Q: What does r²SCAN give for Li on Ga's site next to N on O's site in beta-Ga2O3 in C2/m (charge +3, on the O site with 3 Ga at 1.84 to 1.94 Å and the Ga site with 4 O at 1.84 to 1.87 Å)?
A: The Bader charge of one O atom 1.4 Å from the defect center is -0.67 e, the Bader charge of one O atom 1.8 Å from the defect center is -0.62 e, the Bader charge of one O atom 2.2 Å from the defect center is -1.32 e, the Bader charge of one O atom 2.7 Å from the defect center is -1.31 e, the Bader charge of one Ga atom 2.7 Å from the defect center is 1.88 e and the Bader charge of one O atom 2.9 Å from the defect center is -1.30 e.